{"formula": "Ba4 O1 Zn1", "sg": "Cmcm", "xc": "r²SCAN", "field gradient Vzz (Zn) [×10²¹ V/m²]": 4.95, "field gradient's asymmetry (Zn)": 0.94, "quadrupole coupling size (Zn) [MHz]": 14.6, "highest NQR line (Zn) [MHz]": 3.90, "field gradient Vzz (O) [×10²¹ V/m²]": 0.39, "field gradient's asymmetry (O)": 0.71}
{"formula": "Ge1 Pt2 V1", "sg": "Pmma", "xc": "r²SCAN", "remark": "metallic, and in good metals electrons carry most of the heat", "bulk over shear modulus": 2.44, "longitudinal sound speed [km/s]": 4.51, "transverse sound speed [km/s]": 2.32, "mean sound speed [km/s]": 2.60, "Debye temperature [K]": 311, "minimum lattice thermal conductivity [W/(m K)]": 0.82}